DFT results

Within HSE06, WB<sub>2</sub> [R-3m] is found to have an average DOS within approximately ±0.2 eV of the Fermi level of 0.113 states/eV per atom, an isotropic shear modulus μ (Hill approximation) of 262.9 GPa, a Hill-averaged Young's modulus of 624.4 GPa, a C<sub>11</sub> of 589.3 GPa, a C<sub>12</sub> of 197.9 GPa and a C<sub>13</sub> of 120.7 GPa.
HfPt3 [Pm-3m] (on the lattice of CrPt3) was studied in HSE12s, where its average DOS within approximately ±0.2 eV of the Fermi level equals 0.047 states/eV per atom, its isotropic shear modulus μ (Hill approximation) equals 165.0 GPa, its Hill-averaged Young's modulus equals 429.0 GPa, its C<sub>11</sub> equals 522.2 GPa, its C<sub>12</sub> equals 275.9 GPa and its C<sub>44</sub> equals 200.7 GPa.
Fe4IrRhSi2 [P-4m2] was studied in HSE06, where its average DOS within approximately ±0.2 eV of the Fermi level equals 0.350 states/eV per atom, its spin polarization P close to the Fermi level equals -5.22 % and its largest local magnetic moment (spin contribution) equals 3.216 Bohr magnetons.
Within LDA, IrNi<sub>2</sub>Cu<sub>2</sub>Al<sub>5</sub> [P4mm] is found to have an average DOS within approximately ±0.2 eV of the Fermi level of 0.276 states/eV per atom.
YFeC<sub>2</sub> [P4/nmm] was studied in HSE06, where its average DOS within approximately ±0.2 eV of the Fermi level equals 0.340 states/eV per atom, its spin polarization P close to the Fermi level equals 4.24 % and its largest local magnetic moment (spin contribution) equals 2.199 Bohr magnetons.
Within r²SCAN, VCoGe<sub>2</sub> [P4/nmm] (under biaxial strain of -0.5% in the (001) plane) is found to have an average DOS within approximately ±0.2 eV of the Fermi level of 0.693 states/eV per atom, an elastic strain energy of 0.656 meV atom⁻¹ and an avg. in-plane stress (+ = tension) of -1.639 GPa.
Ti2Cu3 [I4/mmm] (+2.25% shear strain between [001] and [100]) was studied in LDA, where its average DOS within approximately ±0.2 eV of the Fermi level equals 1.061 states/eV per atom and its largest local magnetic moment (spin contribution) equals 0.000 Bohr magnetons.
CoCuInSb [P2/m] (+1.6% uniaxial strain along [010], other dimensions held) was studied in mBEEF, where its average DOS within approximately ±0.2 eV of the Fermi level equals 0.469 states/eV per atom.
GaB<sub>3</sub>P<sub>2</sub>Sb<sub>2</sub> [Amm2] was studied in LDA, where its average DOS within approximately ±0.2 eV of the Fermi level equals 0.136 states/eV per atom.
Within v2-sregTM, LaBiS [P4/nmm] (ε<sub>biax</sub> = -2.4% in the (001) plane, all other strains zero) (remark: doubtful: the k-mesh, or the interpolation on it, may be too coarse) is found to have an average DOS within approximately ±0.2 eV of the Fermi level of 0.101 states/eV per atom.
Ca<sub>3</sub>YPt<sub>4</sub> [I4/mmm] ([001] axis strained uniaxially by +1.5%) was studied in r²SCAN, where its average DOS within approximately ±0.2 eV of the Fermi level equals 0.302 states/eV per atom, its elastic strain energy equals 1.478 meV atom⁻¹ and its tension-positive uniaxial stress equals 1.433 GPa.
LaPt2Zn2 [P4/mmm] was studied in optPBE-vdW, where its average DOS within approximately ±0.2 eV of the Fermi level equals 0.502 states/eV per atom.
RuCuZn<sub>2</sub> [P4/mmm] was studied in vdW-DF3-opt2, where its average DOS within approximately ±0.2 eV of the Fermi level equals 0.394 states/eV per atom and its average electron speed at the Fermi level equals 4.539 10⁵ m/s.
Mn3Ag4In [I4/mmm] was studied in PBEsol (remark: not the ground state), where its average DOS within approximately ±0.2 eV of the Fermi level equals 0.616 states/eV per atom, its spin polarization P close to the Fermi level equals -39.59 % and its largest local magnetic moment (spin contribution) equals 3.754 Bohr magnetons.
VB<sub>3</sub> [R-3m] was studied in SCAN, where its average DOS within approximately ±0.2 eV of the Fermi level equals 0.150 states/eV per atom.
Within LDA (VWN), Au<sub>3</sub>CuIn<sub>2</sub> [P3m1] is found to have an average DOS within approximately ±0.2 eV of the Fermi level of 0.332 states/eV per atom.